Computed values

Task: estimate the HSE06 hybrid DFT result for Y3Fe2In (space group P4/mmm) (remark: doubtful: it relaxed to a cell whose proportions differ from the given one's by over 8%).
Answer: E_f -0.19 eV atom⁻¹

Task: estimate the MS2 result for ScNb2Al4 (space group I4/mmm).
Answer: average volume per atom 17.8 Å^3/atom

When Al0.5In0.5P (alloy, F-43m) is measured, the smallest direct gap is 2.61 eV (film, 6e+17 carriers per cm³, p-type cladding layer in laser structure, photoreflectance).
Task: estimate the BLYP result for InAlP2 (space group P-4m2) (pressurized to 2 GPa).
Answer: calculated direct gap Eg,dir 1.312 eV

Q: What does DFT-LDA give for SrAg2P2 (space group I4/mmm) (remark: without LO-TO splitting)?
A: The maximum zone-center phonon frequency (no LO-TO splitting) is 366 cm^-1.